At the PET-OMat-S (machine-learned potential) level, FeMnNi4Pt2 (Pmm2, #25) (remark: without LO-TO splitting) shows a top optical phonon of 260 cm⁻¹. At the PBEsol level, TaNbNi2Al4 (Cm) (at 7.5 GPa) shows a lattice constant a of 8.770 Å, a lattice constant b of 3.718 Å, a lattice constant c of 7.466 Å, a density of 7.518 g/cm³, a mean distance to the nearest neighbour of 2.614 Å and a shortest distance from Ta to its first shell of neighbours of 2.637 Å.